| Crystal | Space group | Functional | Calculated VBM–CBM gap [eV] |
|---|---|---|---|
| orthorhombic ordered CdPbSSe₀.₅Te₀.₅ | Amm2, orthorhombic | GGA-PBEsol | 0.64 |